First-principles data

We ran RPBE + transition-state theory with a kT/h prefactor on a regular Si-Si bond near the SiO2/Si(001) interface (model 3) (1.6 Å into the Si from interface 1, total charge 0, reaction: Si-Si + H2S → Si-SH + H-Si) (remark: one path at one site in one model; an end point may not be fully relaxed; more than one step, with one saddle converged; the products have a lower arrangement; not checked against measurements) and found that its common logarithm of the zero-point-corrected back-reaction rate in s⁻¹ at 125 °C is 1.2 and its common logarithm of the zero-point-corrected back-reaction rate in s⁻¹ at 400 °C is 6.2.